Calculated properties

hybrid DFT (HSE06) gives v_{O} in rhombohedral tricalcium silicate (Wyckoff position 3a (0, 0, 0.94)) (remark: further charges may be stable; The perfect crystal gains by a distortion that a defect or a carrier set off in another calculation, so it is probably unstable at 0 K, and these numbers are for the undistorted form) a double donor level (2+/1+) above Ev of 3.27 eV, a double donor level (2+/1+) below Ec of 1.55 eV, a donor level (1+/0) above Ev of 4.35 eV and a donor level (1+/0) below Ec of 0.47 eV.

DFT (r2SCAN) predicts that a (101) slab of CaCo2Si2 (space group I4/mmm) (terminated by Si over Co) has a work function φ of 4.7 eV.

DFT (r2SCAN) predicts that the (103) surface of BiOSe (space group I4/mmm) (ending in half a plane of Bi over OSe, from the bulk band edges) has a VBM depth below vacuum of 5.2 eV.

r2SCAN+rVV10 gives HgAuSe (space group C2/m) an E_f of -0.1 eV/atom.

DFT (r2SCAN) gives neutral v_{La} in α-ThSi2-type lanthanum digermanide (at the La-rich extreme) an unrelaxed defect formation energy of 4.03 eV.

r2SCAN+rVV10 predicts that a (001) slab of Ag2Te3S (space group Cc) (terminated by a half layer of Te over Te and S) has a work function φ of 5.5 eV.

r2SCAN with HSE06 band edges gives Sn_{Bi} in orthorhombic bismuth tantalate (remark: further charges may be stable) a photoluminescence linewidth at 300 K for recombination of a conduction-band electron with the defect in charge state 0 of 0.63 eV.

DFT (r2SCAN) gives Si at infinite dilution in Nb4N5 (space group I4/m) (remark: it replaces Nb) an E_sol at the solubility limit of 2.79 eV and a solute misfit volume of -4.7 Å³ per solute atom.

r2SCAN with HSE06 band edges predicts that v_{Al} in CuAlGeS4 (space group I-4) (at the defect's most favorable μ limit) (remark: further charges may be stable) has a defect formation enthalpy with the Fermi energy at midgap of 2.28 eV.

r2SCAN+rVV10 predicts that a (102) slab of KSn2Cl5 (space group I4/mcm) (terminated by Sn over Cl, from the bulk band edges) has a VBM depth below vacuum of 6.3 eV.

r2SCAN with HSE06 band edges gives Se_{Cd} in CdBe2Se3 (space group Fdd2) (remark: further charges may be stable) a 300 K emission peak width (FWHM) for capture of a VBM hole by the -2 charge state of 0.37 eV.

hybrid DFT (HSE06) gives the (10-10) surface of Mg4Nb2O9 (space group P-3c1) (ending in Mg2O2 over O, from the bulk band edges) a VBM depth below vacuum of 7.0 eV.